- tetragonal Cd3Sn2MgO6 (space group P4mm, No. 99), pressurized to 1.5 GPa: rVV10 (remark: doubtful) electronic density of states near the Fermi level (within about 0.4 eV) 0.069 states/eV per atom